We ran r²SCAN+SOC on electrons as charge carriers in LiSO₃F [C2/m, No. 12] and found that its Seebeck coefficient at 600 K (doping 1e+18 per cm³) is -528 μV/K, its Seebeck coefficient at 600 K (doping 1e+19 per cm³) is -331 μV/K and its Seebeck coefficient at 600 K (doping 1e+20 per cm³) is -150 μV/K.
We ran r²SCAN+rVV10 on In₄CdP₄Se [R3m, No. 160] (remark: without LO-TO splitting) and found that its highest zone-center phonon frequency is 331 cm⁻¹.
We ran r²SCAN+rVV10 and r²SCAN on Th3Sb4 [I-43d] and found that its elastic constant (C11) is 155 GPa, its elastic constant (C12) is 49.8 GPa and its elastic constant (C44) is 43.2 GPa.
When the Sc-Pd-Pt-Zn compound Sc₄PdPt₂Zn [R3̄m, No. 166] is calculated with r2SCAN meta-GGA, the electron phonon coupling lambda is 0.55, the three lowest branches share of lambda is 44 %, the superconducting temperature is 0.92 K, the superconducting temperature anisotropic is 1.1 K, the superconducting temperature by McMillan's formula is 1.1 K and the superconducting temperature by Allen and Dynes formula is 1.1 K.